Simulation summary

[DFT (PBEsol)] ThWB4 (Cmmm): mean atomic volume = 11.1 Å³/atom
[SevenNet-0+D3(BJ) (machine-learned potential)] InGaSSe (R3m, no. 160): compression modulus = 32 GPa
[PET-OMat-S (machine-learned potential)] Pt (Fm-3m, no. 225), neutral B_i defect, relative to the pure elements, supercell of 27 atoms: defect formation enthalpy ΔH_f = -0.47 eV
[DFT-LDA] chalcopyrite CuGaSe2, neutral V_Ga defect, relative to the pure elements, supercell of 32 atoms (remark: doubtful: it includes the strain energy of another functional's geometry): defect formation enthalpy ΔH_f = 2.85 eV